Calculated properties

compound & symmetry & case & functional & remark & result \\
\hline
Sc$_{5}$SbTe$_{5}$ & P-1, No. 2 & neutral Sc monovacancy (V$_{Sc}$) (site 3 of 3), 33-atom simulation cell, with respect to the elemental phases & DFT-HSE06 & doubtful: it includes the strain energy of another functional's geometry & E$_{f}$ 1.17 eV \\
MnCo4Te6 & R-3 & - & DFT-HSE06 & not the ground state; doubtful & average volume per atom 21.2 Å^3/atom \\
indium gallium aluminum antimonide InGaAl3Sb5 & No. 160 & As(Sb) (site 3 of 5), on 1 of 20 sublattice sites & r²SCAN+D3(BJ) & - & calculated widest DOS gap near the Fermi level E$_{F}$ 0.499 eV; calculated HOMO-LUMO gap 0.499 eV \\
Co4Ga3Ge & P4/mmm & (110) surface, 10.0 Å film & HSE12 & doubtful: it includes the strain energy of another functional's geometry & E$_{surf}$ 0.58 J/m² \\
HfZrZn2 & P4/mmm & Nb substituting for Zr, 1 in 8 & r²SCAN+D3(BJ)-ATM & - & substitution energy 0.92 eV \\
Hf5Nb3In4 & Cm & - & r²SCAN+D3(BJ)+SOC & doubtful: it includes the strain energy of another functional's geometry & formation energy referenced to the Cmcm phases of Nb$_{2}$In and Hf$_{2}$In 11.37 meV atom⁻¹ \\
La$_{2}$TiIr$_{3}$Si$_{4}$ & C222, No. 21 & As incorporated on the Si sublattice (As$_{Si}$) (site 2 of 3), 1 in every 12 substituted & DFT-r2SCAN & - & a 5.946 Å; cell length b 5.959 Å; c-axis lattice parameter 10.33 Å; mean distance between the dopant and its 4 nearest neighbours 2.487 Å; change in average atomic volume 0.596 % \\
Al$_{4}$P$_{3}$As & P-4m2, No. 115 & Ga incorporated on the Al sublattice (Ga$_{Al}$) (next to 4 P), 1 in every 16 substituted & HISS & - & calculated widest DOS gap near the Fermi level E$_{F}$ 2.374 eV; calculated HOMO-LUMO gap 2.374 eV \\
NbW$_{3}$S$_{8}$ & Pm, No. 6 & two-dimensional crystal, 1 monolayer & r²SCAN+D3(BJ) & - & average nearest-neighbor distance 2.409 Å; thickness between the outermost atoms 3.126 Å; a 3.222 Å; cell length b 11.18 Å \\
W$_{2}$SeTe$_{3}$ & P2/m, No. 10 & two-dimensional crystal, thickness of 2 layers & rVV10 & - & effective mass of electrons 0.52 m₀ \\
(100) KRbS4Sb2 surface & No. 5 & 15.2 Å thin film & DFT-r2SCAN & - & calculated energy band gap 2.00 eV \\
Mg3H4Si2O9 & P31m & sheet, 2 layers & HSE06+D3 & doubtful & E$_{vac}$ − E$_{CBM}$ 0.62 eV \\
L12 TaCo3 & Pm-3m & - & r²SCAN+rVV10 & - & DOS within ~0.4 eV of E$_{F}$ 0.818 states/eV per atom \\
RuIr & P-3m1, No. 164 & - & PET-OMat-S (machine-learned potential) & - & average volume per atom 14.2 Å^3/atom \\
Ga5Al2As2Sb5 & P1 & neutral As-on-Sb antisite (site 2 of 5), 28-atom cell, from the pure elements & vdW-DF-C09 & doubtful: it includes the strain energy of another functional's geometry & E$_{f}$ -0.46 eV \\
BaSrRu$_{2}$Te$_{2}$O$_{12}$ & C2, No. 5 & - & mBEEF & doubtful: it includes the strain energy of another functional's geometry & formation energy referenced to the P312 phases of SrRuTeO$_{6}$ and BaRuTeO$_{6}$ 6.127 meV atom⁻¹ \\